Q: What does r²SCAN give for ordered Cd0.25Hg0.75SnSe (space group P3m1)?
A: The E_mix (ref. HgSnSe and CdSnSe, both P3m1) is 6.472 meV per atom.